[DFT (PBEsol)] C11b FeAl2: B_0 = 156 GPa
[DFT (PBEsol)] ordered MgSe0.2Te0.8 (R3m, no. 160): calculated band gap E_g = 1.92 eV
[MACE-MPA-0 (machine-learned potential)] Zr4CoNi3Si4 (Pm, no. 6): Hill-averaged shear modulus G_H = 83.63 GPa, Young's modulus (Voigt–Reuss–Hill average) = 213.3 GPa, Voigt-Reuss-Hill Poisson ratio ν_VRH = 0.275, isotropic aggregate V_P = 6.419 km/s, isotropic aggregate V_S = 3.575 km/s, elastic Debye temperature θ_D = 479.9 K
[PET-OMat-S (machine-learned potential)] ordered Ge0.5Si0.5C (P3m1, no. 156): ΔE_f = 0.07 eV/atom
[DFT (LDA)] L12 PtNi3 (Pm-3m, no. 221): mean density of states in a window of roughly ±0.2 eV centred on E_F = 1.746 states/eV per atom, mean Fermi velocity ⟨v_F⟩ = 2.437 10⁵ m/s, degree of spin polarisation around E_F = -62.37 %, largest local spin magnetic moment μ_spin = 0.702 μ_B
[PET-OMAD-S (machine-learned potential)] Ca5Ga2As6 (Pbam, no. 55), -1.2% biaxial strain in the (100) plane: strain energy E_s = 2.614 meV/atom, half-trace of the in-plane stress tensor (compression negative) = -1.515 GPa
[MACE-MPA-0 (machine-learned potential)] ordered In0.5Ga0.5P0.75Sb0.25 (Amm2, no. 38), +3% biaxial strain in the (010) plane, other dimensions held: strain energy E_s = 19.46 meV/atom, half-trace of the in-plane stress tensor (compression negative) = 3.787 GPa
[MACE-MPA-0+D3(BJ) (machine-learned potential)] ordered Cd0.625Zn0.375Se (Cm, no. 8): Hill-averaged shear modulus G_H = 15.25 GPa, Young's modulus (Voigt–Reuss–Hill average) = 41.57 GPa, Voigt-Reuss-Hill Poisson ratio ν_VRH = 0.363, isotropic aggregate V_P = 3.602 km/s, isotropic aggregate V_S = 1.671 km/s, elastic Debye temperature θ_D = 188.2 K
[MACE-MPA-0 (machine-learned potential)] ordered Sc0.5Ga0.5BN2 (Amm2, no. 38): lowest ω_opt(Γ) (< 0 if imaginary) = 144.0 cm⁻¹
[DFT (r2SCAN)] AlBN2 (Pmc21): electron effective mass = 0.67 m0
[DFT (PBE)] GeSi5C6 (P3m1, no. 156), on the lattice of SnSi5C6: calculated smallest direct gap = 3.092 eV
[DFT (r2SCAN)] Zn2SiO4 phase II, +3.6% uniaxial strain along [001]: calculated band gap E_g = 3.36 eV; vs experimental value: unstrained Zn2SiO4 (willemite, R-3): band gap 5.4 eV
[DFT (PBEsol)] HfZrO4 (Pc): ΔE_f = -3.63 eV/atom
[LAK] Nb2WMo2 (I4/mmm, no. 139): mean density of states in a window of roughly ±0.2 eV centred on E_F = 0.516 states/eV per atom
[rev-vdW-DF2] CdPbAsCl (P3m1): calculated density = 6.497 g/cc, mean NN distance = 2.873 Å, a-axis length = 3.569 Å, lattice constant c = 19.92 Å, mean distance between the arsenic site and the 3 closest atoms = 2.523 Å
[DFT (r2SCAN)] GeBi2Se2Te2 (I-4m2), at 8 GPa: calculated band gap E_g = 0.00 eV
[PBE+D3(BJ)] TaAs2 (I4/mmm): volume = 16.3 Å³/atom
[MACE-MPA-0 (machine-learned potential)] TaNbC (P3m1, no. 156): lowest ω_opt(Γ) (< 0 if imaginary) = 133.2 cm⁻¹
[DFT (PBEsol)] CoNi3Ge4 (Pm, no. 6): volume = 13.0 Å³/atom
[PET-OMAD-S (machine-learned potential)] ordered In0.5Al0.5P0.25Sb0.75 (R3m, no. 160) (remark: without LO-TO splitting): highest optical phonon frequency at Γ = 404 cm⁻¹
[PBEsol+D3(BJ)] ordered Cd0.5Zn0.5Cl2 (C2/m, no. 12): volume = 21.4 Å³/atom
[MACE-MPA-0 (machine-learned potential)] Cd3Pb5O8 (Imm2) (remark: doubtful: it includes the strain energy of another functional's geometry): ΔE_f = -1.08 eV/atom
[DFT (PBE)] ordered Cd0.4Mg0.6Se0.4Te0.6 (Cm, no. 8) (remark: doubtful): harmonic average of the effective mass of holes over crystal directions = 0.354 m0
[DFT (PBE)] Hf2TiN3 (C2/m, no. 12): mean density of states in a window of roughly ±0.4 eV centred on E_F = 0.345 states/eV per atom